Crystal, Symmetry, Case, Theory, Remark, Result
cubic Mo, Im-3m, "substitutional Cu-S pair (both on Mo sites), periodic simulation cell of 108 sites", r2SCAN, this method missed its lab check on indium's pairs in Cu and Ag, "binding energy (most stable structure identified, positive for attraction and negative for repulsion) 0.275 eV"
hexagonal Ru, P63/mmc, "C_i–P_Ru defect pair, 96-site supercell, pair separation 3.48 Å, 3 common host neighbors, C coordinated by 6 Ru", RPBE on rescaled r²SCAN geometries, "not checked against measurements; the interaction reaches far, so further shells and periodic images may matter", Eb (positive if bound) 0.080 eV